Ti3S5O [P31m] was studied in HSE06+D3(BJ), where its electron effective mass m* equals 1.00 m0.
Within GGA-PBEsol, Li2Al2SeTe3 [C2] is found to have an electron effective mass m* of 0.36 m0.